Calculated properties

LiIr3 in Imm2 by RPBE (remark: not checked against measurements) => square of the intraband plasma energy along the a axis 53.5 eV², (ħω_p,b)² 20.2 eV², ħ²ω_p² (Drude, E ∥ c) 28.8 eV²
the aqueous cleavage of the Si-N bond of SiF2-NH in the ring SiF2NH(SiH2NH)3 (a cluster model of silicon nitride) by OH⁻, 3 further explicit waters, etchant at 1 mol/L, associative path by PBE0-D3(BJ)/SMD//B3LYP-D4 (remark: this method missed its lab check) => ΔGRC relative to isolated reactants (T = 25 °C) 25.1 kJ/mol, relative Gibbs energy of TS1 (Si-O formation, 25 °C, separated reactants taken as zero) 47.2 kJ/mol, G_rel of the 1st intermediate (adduct, T = 25 °C, referenced to separated reactants) 35.0 kJ/mol, Gibbs free energy change from the separated reactants to the second intermediate, an adduct, at 25 °C -35.8 kJ/mol, G_rel of the 3rd intermediate (adduct, T = 25 °C, zero at isolated reactants) 11.4 kJ/mol, G_TS4 − ΣG(isolated reactants) at 25 °C (cleavage of the Si–N bond and transfer of H) 18.8 kJ/mol
lattice diffusion of W in fcc Ir by PBEsol (remark: the same calculation in r2SCAN missed its lab check) => Q = E_f + Em (E_f = 0 if no defect must form) 5.16 eV
a-GaZnO (Ga:Zn = 5:1), O atom (bonded to 1 Ga and 2 Zn; 3.78 Å from the defect) at interstitial H (charge -1; as a hydroxyl; nearest metals Ga at 2.5 Å, Ga at 2.5 Å, Ga at 2.5 Å, Zn at 2.6 Å and Ga at 3.2 Å) by r²SCAN (remark: such values missed their lab check; a learned potential made the glass; metals trap two of the electrons) => nuclear quadrupole coupling constant C_Q of ¹⁷O 5.26 MHz, ηQ 0.45
bare (111)-oriented Rh, band of the wag of CH2 bonded to C and Rh (mixed with the rock of CH3 bonded to C; one mode per cell) at the reacting site after the step ZnEt2 → ZnEt* + Et*, cell area 1.0 nm² by rev-vdW-DF2 (remark: not checked against measurements; the product may have lower forms) => integrated IR absorption intensity per cell, polarised along the surface normal 1.1 km/mol
hydrogen-terminated 4H-SiC(000-1) with one C-H bond per top-layer C atom, etch step H2O2(g) → H2O (near the surface, with no covalent bond to it) + O (on the site's neighbour Si and a further C), with the surface's Si-C parted (the first reaction of H2O2 near the C-Si back bond of (*Si)3CH), 0.98 nm² surface cell by r²SCAN+rVV10 (remark: a structure isn't fully relaxed; on the hexagonally stacked one of this polytype's two terraces) => Δμz per cell (TS − initial surface, z pointing out of the surface) -0.37 e Å
amorphous As2Se3, reaction As-Se + H2 → As-H + H-Se of one molecule with one As-Se bond, at one 2.44 Å bond picked for a low transition state, with the attacked As bonded to 3 Se, and the leaving Se to 2 As at an angle of 84° to the bond, before the molecule comes by r²SCAN+rVV10 (remark: a learned potential made the glass) => net Bader charge of the arsenic atom under attack 0.56 e, Bader charge q(Se) of the leaving atom -0.36 e
Si2Cl6 on the Si/Ti-terminated C54 TiSi2(131) surface (a < b < c setting) by optB88-vdW//rev-vdW-DF2 (remark: the same calculation in rev-vdW-DF2 missed its lab check) => adsorption energy ΔE_ads (exothermic negative) -1.30 eV, formation energy taking HCl(g), SiH4(g) and H2(g) as reference states -6.21 eV
Si2Cl6 on Co/Si-terminated CoSi(100) with 2.6 preadsorbed CH2CHCH2 per nm², surface cell area 1.17 nm² by r²SCAN+rVV10//rev-vdW-DF2 (remark: the same calculation in rev-vdW-DF2 missed its lab check on clean surfaces; it may split as it lands; an adsorbed state may be short-lived; the slab's lower magnetic state isn't used) => adsorption energy relative to that on the clean surface (positive = destabilized) 0.25 eV
SiFCH3 adsorbed on the (110) facet of Mo5Si3 with Si as the terminating layer by rev-vdW-DF2 (remark: this method missed its lab check) => formation energy relative to CH4(g), SiH4(g), HF(g) and H2(g) -1.90 eV
orthorhombic Hf0.5Zr0.5O2 between TiN(111) electrodes, O atom (bonded to 2 Hf at 2.03 to 2.05 Å and 1 Zr at 2.23 Å; 2.8 Å from the defect's centre; 4.2 Å into the orthorhombic Hf0.5Zr0.5O2 from the electrode's outer plane that the polarization points towards) at Al on Zr's site (2.8 Å into the orthorhombic Hf0.5Zr0.5O2 from the electrode's outer plane that the polarization points towards) in a stack by r²SCAN ΔSCF (remark: atoms' shifts narrowly missed their lab check; one small model of the interface; the stack's own moments are left out; the shift's zero is unsure by a few tenths of an eV) => oxygen 1s binding-energy shift relative to the mean line of defect-free orthorhombic Hf0.5Zr0.5O2 atoms 3 to 5.5 Å from the metal -0.39 eV
the reaction Mo((CH3)3CN)2(N(CH3)2)2* → Mo(CH3C(CH2)(CH3)N)((CH3)3CN)(N(CH3)2)2* + H* on Si-terminated tetragonal MoSi2(112) precovered with 2.4 N(CH3)2 per nm², 1.65 nm² cell by harmonic transition-state theory on r²SCAN+rVV10//rev-vdW-DF2 (remark: the same calculation in rev-vdW-DF2 missed its lab check on clean surfaces' barriers; the layer rearranges into a higher form than its reference, and a lower one may exist; may be too fast, as any rise to the separated fragments isn't counted) => log10 kf(200 °C) in s⁻¹ -5.9, log10 kf(300 °C) in s⁻¹ -2.8, log10 kf(400 °C) in s⁻¹ -0.6, log10 of the reactive uptake coefficient at 300 °C, excluding site blocking by the layer -4.1